First-principles data

When Sc2SbSe (001) (Pmmn) (20.7 Å thick) is calculated with DFT (r2SCAN), the density of states within about 0.2 eV of the Fermi energy is 0.481 states/eV per atom.
When SrIr2As2 (100) (I4/mmm) (8.1 Å thick) is calculated with vdW-DF-cx, the density of states within about 0.2 eV of the Fermi energy is 0.326 states/eV per atom.
We ran DFT (PBEsol) on the (100) surface of V2MoB4 (Immm) (6.0 Å film) and found that its density of states within about 0.2 eV of the Fermi energy is 0.555 states/eV per atom.
When PtZn3 (100) (I4/mmm) (9.5 Å thick) is calculated with AM05 (remark: doubtful), the density of states within about 0.2 eV of the Fermi energy is 0.235 states/eV per atom.
When a (101) film of RhSn2 (about 11 Å thick, with Ge for the outermost Sn) is calculated with DFT (PBEsol), the density of states within about 0.2 eV of the Fermi energy is 0.560 states/eV per atom.
When γ′-TiCo3 is calculated with DFT (PBEsol), the density of states within about 0.2 eV of the Fermi energy is 1.396 states/eV per atom, the ⟨vF⟩ is 2.264 10⁵ m/s, the degree of spin polarisation around EF is -34.69 % and the largest local magnetic moment (spin contribution) is 0.892 μB.
When Mg2IrAl3 (10-10) (P63/mmc) (13.6 Å thick) is calculated with r²SCAN+D3(BJ)-ATM, the density of states within about 0.2 eV of the Fermi energy is 0.383 states/eV per atom.
We ran DFT (PBEsol) on Au2In3 (0001) (P63/mmc) (19.9 Å thick) (remark: doubtful) and found that its density of states within about 0.2 eV of the Fermi energy is 0.423 states/eV per atom.
When LaPt4CuGa2 (11-20) (R-3m) (6.4 Å thick) is calculated with DFT (r2SCAN), the density of states within about 0.2 eV of the Fermi energy is 0.503 states/eV per atom.
We ran r²SCAN+rVV10 on V3CoNi2Si3 (11-20) (P3m1) (5.6 Å thick) and found that its density of states within about 0.2 eV of the Fermi energy is 0.858 states/eV per atom.
When the (110) surface of Au5Ag4Zn4 (I4/m) (21.3 Å film) is calculated with hybrid DFT (HSE06), the density of states within about 0.2 eV of the Fermi energy is 0.238 states/eV per atom.
When a slab model of the (110) surface of Ti5Ru3 (approximately 9 Å thick, with Fe on the outermost Ru sites) is calculated with SOGGA, the density of states within about 0.2 eV of the Fermi energy is 0.792 states/eV per atom.
We ran WC on the (110) surface of Co4PdAl5 (P4/mmm) (7.9 Å film) and found that its density of states within about 0.2 eV of the Fermi energy is 0.774 states/eV per atom.
We ran DFT (PBEsol) on Cr4ZnC2P (11-20) (P-6m2) (4.3 Å thick) and found that its density of states within about 0.2 eV of the Fermi energy is 0.779 states/eV per atom, its degree of spin polarisation around EF is -3.05 % and its largest local magnetic moment (spin contribution) is 0.925 μB.
We ran hybrid DFT (HSE06) on a (110) film of SrZrPt2 (about 10 Å thick (on the ordered crystal's own axes)) and found that its density of states within about 0.2 eV of the Fermi energy is 0.474 states/eV per atom.
We ran MS1 on Nb4AlSiC2 (P-6m2) and found that its density of states within about 0.2 eV of the Fermi energy is 0.315 states/eV per atom.